Crystal  Symmetry  Functional  Result
Cu3Mg2O5  Cmmm  r2SCAN+U  theoretical Kane energy parameter of the lowest vertical band-to-band transition 0.00 eV; theoretical blueshift of the optical absorption onset from the electronic band gap 0.46 eV; birefringence at 589 nm 2.781; n(589 nm) 3.56
Cu2CdSiSeS3  Cm  strained cells' stresses (r2SCAN)  AMSET input longitudinal modulus 117 GPa
BiInS2  P21/m  r²SCAN  compression modulus 47 GPa
Y5Bi4Te  I4/m  r2SCAN+rVV10  compression modulus 62 GPa
Al11O15N  P1  HSE  net magnetic moment μ 0.00 μ_B/atom
Zn2SiSe4  I-4  DD-r2SCANH with spin-orbit coupling  theoretical electronic band gap 3.04 eV
olivine-type LiScSiO4  -  r²SCAN  r²SCAN fraction of the positive part of CTE(300 K) compensated by modes with γi < 0 0.00 %; orientationally averaged coefficient of linear thermal expansion αL at 300 K from fully quasiharmonic r²SCAN calculations 11.5 ×10⁻⁶ K⁻¹
InSiSe3  P-31m  r2SCAN+rVV10  κph,a (300 K, r2SCAN BTE) 4.26 W/m·K; b-axis lattice thermal conductivity at 300 K from the Boltzmann transport equation with r2SCAN 4.26 W/m·K; κph ∥ c (300 K, BTE, r2SCAN) 1.54 W/m·K; phonon mean-free-path at a normalised accumulated thermal conductivity of 0.5 at 300 K (Peierls–Boltzmann equation, r²SCAN) 53.2 nm; isotope-pure κph at T = 300 K, averaged over directions (BTE, r2SCAN) 3.39 W/m·K; four-phonon scattering rate of heat-carrying phonons normalized to their total rate at 300 K (Boltzmann equation, r2SCAN functional) 5.3 %